First-principles data

Crystal & Symmetry & Case & Theory & Remark & Result \\
\hline
amorphous In-Ga-Zn oxide (In:Ga:Zn = 3:1:2) & - & O atom (bonded to 2 In and 1 Ga; 3.80 Å from the defect) at an O vacancy holding one H (charge -1; as H on metal; the missing O was bonded to 2 In and 2 Zn; nearest metals In at 1.3 Å, In at 1.7 Å, In at 2.8 Å, Zn at 3.8 Å and Ga at 3.8 Å) & HSE06 on r2SCAN geometries & such values missed their lab check; a learned potential made the glass; metals trap two of the electrons, and in HSE06 such forms are almost never as stable as charge +1 & quadrupole coupling C_Q of ¹⁷O 5.01 MHz \\
the gas-phase dissociative electron attachment e⁻ + guan → CH3CHNC(N(CH3)2)NCH(CH3)2⁻ + CH3 & - & parent molecule: the neutral radical of the N,N'-diisopropyl-2-dimethylamidoguanidinato ligand & r2SCAN-D4//ωB97X-D3(BJ) & not checked against measurements & thermochemical threshold energy at 0 K 0.77 eV \\
gas-phase reaction TeH(OMe) → TeH2 + HCHO & - & - & CCSD(T)//PBE0-D3(BJ) & not checked against measurements & reaction enthalpy at 298 K 18.5 kJ/mol \\
sapphire (Al2O3) & - & Cu_i defect, charge +2, spin 1/2, about Ci symmetry, nucleus: Al with 6 O at 1.81 to 2.07 Å, 2.83 Å from the atom with the most spin, mean of 2 alike & r2SCAN on HSE06 geometries & - & quadrupole coupling eQVzz/h of ²⁷Al -2.40 MHz; net spin on the atom (in its Voronoi cell) -0.001 electrons \\
HfCp(NMe2)3 adsorbed on bare RuO2(110) & - & coverage 0.85 per nm², intact & vdW-DF2 & the same calculation in r2SCAN+rVV10 missed its lab check; at best metastable, as a reacted form is lower in r2SCAN+rVV10 & adsorption energy (negative if bound) -1.67 eV \\
gas-phase dissociative electron attachment e⁻ + GaH3(NCMe) → GaH2(NCMe)⁻ (as loosely held pieces) + H & - & NCMe: acetonitrile & ωB97M-V//ωB97X-D3(BJ) & not checked against measurements & thermochemical threshold energy at 0 K 2.28 eV \\
pristine TiN(100) & - & reaction [CH3O]* + RuCp2 → C5H5* + [CH3O]Ru(C5H5)* (RuCp2 = bis(cyclopentadienyl)ruthenium) at a full inhibitor layer of trimethoxy(propyl)silane (bound by Si(nPr)(OMe)3 → SiC5H13O2* + CH3O*; 1.7 per nm²), less one molecule per cell,, surface cell area 1.78 nm² & r2SCAN+rVV10 & not checked against measurements; from a constrained structure, not a true saddle; the constraint may raise the top & transition-state energy (relative to the separated reactants) 2.89 eV; activation barrier (from the adsorbed state) 3.84 eV \\
initially clean, siloxane-terminated α-quartz SiO2(0001) with 4.9 O/nm² replaced by F (2 F per O) & - & 1.44 nm² supercell & r2SCAN+rVV10 & a rebuilt layer, which a real surface needn't reach & highest occupied level of the slab's upper half (relative to vacuum) -9.56 eV; lowest unoccupied level of the slab's upper half (relative to vacuum) -2.04 eV \\
gaseous MnCp2 & - & - & ωB97M-V//PBE0-D3(BJ) & a ground state's spin is unsure & energy of the doublet relative to the sextet 0.1 kJ/mol \\
tetragonal PbTiO3 & P4mm & Ta on Pb's site, with the pure elements as reservoirs & r2SCAN with HSE06 band edges & not checked against measurements & formation energy with Fermi level in mid gap -3.08 eV; most stable charge with Fermi level in mid gap 3 e \\
isolated Ru adatom on W(100) & - & - & transition-state theory on RPBE with r2SCAN+rVV10's prefactor & the same calculation in r2SCAN+rVV10 missed its lab check on barriers & rate per path of hopping in the second easiest direction (25 °C) 3.3e-12 s⁻¹; rate per path of hopping in the second easiest direction (100 °C) 2.1e-07 s⁻¹; rate per path of hopping in the second easiest direction (250 °C) 0.060 s⁻¹; rate per path of hopping in the second easiest direction (400 °C) 65 s⁻¹ \\
4H-CSi & - & Ti_Si-Va_C pair, 4H polytype, charge +1, spin 1/2, on the hexagonal site of C and the quasi-cubic site of Si, about Cs symmetry, nucleus: C with 4 Si at 1.87 to 1.93 Å, 2.87 Å from the atom with the most spin & r2SCAN on HSE06 geometries & - & net spin on the atom (in its Voronoi cell) 0.065 electrons \\
clean (111) surface of copper & - & reaction PhSH → SPh* + H* (by S-H scission; PhSH = benzenethiol), supercell area 0.88 nm², p_gas = 10 Pa & transition-state theory on r2SCAN+rVV10 & this method missed its lab check on sticking probabilities; assumes that the H is carried off & log10 of the net rate per site in s⁻¹, ignoring competing reactions (150 °C) 4.4; log10 of the net rate per site in s⁻¹, ignoring competing reactions (250 °C) 4.3; log10 of the net rate per site in s⁻¹, ignoring competing reactions (350 °C) 4.3; log10 of the net rate per site in s⁻¹, ignoring competing reactions (450 °C) 4.3 \\
clean (110) surface of molybdenum & - & reaction MoCl5 → MoCl4* + Cl* at a full inhibitor layer of HCOOH (bound by HCOOH → CHO2* + ½ H2; 7.2 per nm²), supercell area 1.54 nm², p_gas = 10 Pa & transition-state theory on r2SCAN+rVV10 & not checked against measurements; each molecule is taken to wait as the bound ion; the adsorbed precursor is ionized, so this holds only at about one per cell; the inhibitors move aside, over an unknown barrier; the product can fall back, so it assumes a further step that takes 1 s; with estimated vibrations & log10 of the net rate per site in s⁻¹, ignoring competing reactions (250 °C) -19.2; log10 of the net rate per site in s⁻¹, ignoring competing reactions (400 °C) -15.7; log10 of the net rate per site in s⁻¹, ignoring competing reactions (550 °C) -15.3 \\
gaseous TaFCl & - & name: chlorofluorotantalum & ωB97M-V without VV10//ωB97X-D3(BJ) & not checked against measurements; a ground state's spin is unsure & mean static electronic polarizability 9.27 Å³ \\
InN & #186 & substitutional C solute on the N site at the (0001) growth fault (I1), net charge -1 e & r2SCAN meta-GGA & not checked against measurements & segregation energy (on the site nearest the fault plane, negative if bound, from the side of the polar fault on which the guest's energy is lower) -0.013 eV \\
Si substituted for one Ta atom 3.3 Å beneath the N-terminated (10-11) surface of ε-TaN & - & - & RPBE on rescaled rev-vdW-DF2 geometries & the same calculation in rev-vdW-DF2 missed its lab check on pure metals & substitution energy (Si taken from solid Si, Ta returned to solid Ta) 2.57 eV \\
clean (0001) surface of cobalt & - & reaction HfCp(OMe)3 → C8H13HfO3* + H* (by C-H scission; HfCp(OMe)3 = (cyclopentadienyl)trimethoxohafnium), supercell area 0.84 nm², p_gas = 10 Pa & transition-state theory on rev-vdW-DF2//r2SCAN+rVV10 & this method missed its lab check on sticking probabilities; assumes that the H is carried off; crowded by its periodic images & log10 of the net rate per site in s⁻¹, ignoring competing reactions (150 °C) 4.1; log10 of the net rate per site in s⁻¹, ignoring competing reactions (250 °C) 4.1; log10 of the net rate per site in s⁻¹, ignoring competing reactions (350 °C) 3.7; log10 of the net rate per site in s⁻¹, ignoring competing reactions (450 °C) 2.8 \\
hydrogen-passivated Si(100)-2×1 surface with one hydrogen atom on each dimer atom & - & etch step (*Si)2(*SiH)SiF + HF(g) → (*Si)(*SiH)SiF2 + *SiH (HF breaking the Si-Si back bond; doped with As; As in place of a subsurface Si, two bonds from the site), cell area 1.18 nm² & transition-state theory on RPBE//r2SCAN+rVV10 & r2SCAN+rVV10 missed its lab check on barriers; a lower path may exist; a state is metallic, and so sensitive to the k-mesh; for very heavy doping, and the dopant's effect is uncertain by about 0.1 eV & log10 of the rate of crossing the barrier in s⁻¹ (from the gas at 1 Torr, per free site, 25 °C) -22.2; log10 of the rate of crossing the barrier in s⁻¹ (from the gas at 1 Torr, per free site, 250 °C) -11.3; log10 of the rate of crossing the barrier in s⁻¹ (from the gas at 1 Torr, per free site, 600 °C) -5.4 \\
scandium-doped wurtzite AlN (41.7% of cation sites) & - & stress-free, Al28Sc20N48 SQS supercell, one configuration, monodomain & r2SCAN+rVV10 & - & clamped-ion elastic constant C33 338 GPa \\
gaseous TaCl5(NCMe) & - & name: (acetonitrile)pentachlorotantalum & ωB97M-V//ωB97X-D3(BJ) & - & change in the cation's energy on relaxing from the neutral's geometry -0.93 eV; change in the anion's energy on relaxing from the neutral's geometry -0.37 eV \\
gaseous WO2(OEt)2 & - & name: diethoxodioxotungsten & PBE0-D3(BJ)//ωB97X-D3(BJ) & not checked against measurements & vertical ionization energy 10.19 eV; adiabatic ionization energy 9.70 eV; adiabatic electron affinity 0.81 eV; anion vertical detachment energy 2.10 eV \\
beta-Si3N4 (0001) (clean surface) & - & Si atom (in C3H9Si; bonded to 3 C, and to N of the surface) of the adsorbed product of the step SiMe3(NMe2) → SiMe3* + NMe2*, θ = 0.67 nm⁻² & r2SCAN ΔSCF on r2SCAN+rVV10 geometries & not checked against measurements; the surface is metastable, as it has a lower form; the product may have lower forms & core-level Si 2p3/2 binding-energy shift (relative to Si bonded to N and 3 C in gaseous SiMe3(NMe2)) 0.80 eV; initial-state part of the Si 2p3/2 shift (relative to Si bonded to N and 3 C in gaseous SiMe3(NMe2)) 2.10 eV; final-state (screening) part of the Si 2p3/2 shift (relative to Si bonded to N and 3 C in gaseous SiMe3(NMe2)) -1.30 eV \\
AlCp adsorbed on Al/Ni-terminated NiAl(110) & - & - & optB88-vdW//rev-vdW-DF2 & the same calculation in rev-vdW-DF2 missed its lab check on binding energies & harmonic free energy of adsorption at 10 Pa (200 °C) -1.05 eV; harmonic free energy of adsorption at 10 Pa (300 °C) -0.81 eV; harmonic free energy of adsorption at 10 Pa (400 °C) -0.57 eV \\
amorphous In-Zn-O with In:Zn = 1:2 & - & Zn atom (bonded to 5 O; 2.87 Å from the defect) at an O vacancy holding one H (charge +1; as H on metal; the missing O was bonded to 4 In; nearest metals In at 1.9 Å, In at 2.2 Å, In at 2.5 Å, Zn at 2.9 Å and In at 2.9 Å) & r2SCAN meta-GGA & not checked against measurements; a learned potential made the glass; without the cell's charged background, about 0.2 eV higher per unit of positive charge; with the core hole its sign may differ & initial-state Zn 1s binding-energy shift (relative to its element's mean in the defect-free film) -0.07 eV; initial-state Zn 1s binding-energy shift (relative to the same atom without the defect) 0.06 eV \\
AlN & - & N_i defect, charge +2, spin 1/2, about C1 symmetry, nucleus: Al with 4 N at 1.83 to 1.95 Å, 2.75 Å from the atom with the most spin & HSE06 hybrid DFT & the isotropic part lacks core polarization & isotropic ²⁷Al hyperfine coupling a 48.3 MHz; axial ²⁷Al hyperfine coupling b (A∥ = a + 2b) 8.48 MHz \\
Rh(100) slab & - & - & RPBE & - & work function 4.90 eV \\
B at the coincidence interface of Mo(110) with N-terminated TiN(111) & - & most stable site, one solute atom per 0.98 nm², matched at 14:13 surface cells, rotated by 0.8°, TiN strained by 0.2% and -2.7% & r2SCAN meta-GGA & an idealized interface, with no sites tried inside the TiN & shortest B-Mo distance from the solute 2.07 Å; Bader charge of the B solute -1.17 e; Voronoi volume of the B solute 9.6 Å³ \\
gaseous MnEt(CO)5 & - & - & ωB97M-V//PBE0-D3(BJ) & - & ground-state spin multiplicity 1 \\
amorphous HfO2 with 6.7 OH per nm² & - & N atom (bonded to 2 C and Si, and to Hf of the surface) of intact adsorbed SiMe2(NMe2)2, coverage 0.84 per nm² & HSE06 ΔSCF on r2SCAN+rVV10 geometries & not checked against measurements; one small patch, and a learned potential made the glass & core-level N 1s binding-energy shift (relative to N bonded to 2 C and Si in gaseous SiMe2(NMe2)2) -0.30 eV \\
the gas-phase reaction SeBr2 + NH3 → SeBr(NH2) + HBr & - & - & transition-state theory on ωB97M(2)//PBE0-D3(BJ) & not checked against measurements; the barrier from the reactants' complex may be much higher & log10 of the rate per molecule in s⁻¹ under 100 Pa of the co-reactant (200 °C) -1.3; log10 of the rate per molecule in s⁻¹ under 100 Pa of the co-reactant (300 °C) -0.7; log10 of the rate per molecule in s⁻¹ under 100 Pa of the co-reactant (400 °C) -0.2 \\
thermal ALD of IrSi on Si-terminated IrSi(011) (b < a < c) using Ir(acac)(CO)2 followed by Si2H6 & - & doses: 10 Pa for 2 s then 100 Pa for 10 s, with 5 s purges, acac: acetylacetonate & a mean-field microkinetic model on r2SCAN+rVV10//rev-vdW-DF2 (worse than guessing on published processes) & this model missed its lab check; growth from the precursor alone may be false; the precursor already loosens a ligand as it lands; the model has no sink for the precursor's carbon, so any that stays limits growth; saturation is unsure, as dense layers rebuild the surface; no growth of IrSi, with solid SiO2 favoured; that may be false, as this functional puts deposition too far uphill; not yet steady & net Ir growth per cycle (100 °C) 0.00 atoms/nm²; net Si growth per cycle (100 °C) 0.00 atoms/nm² \\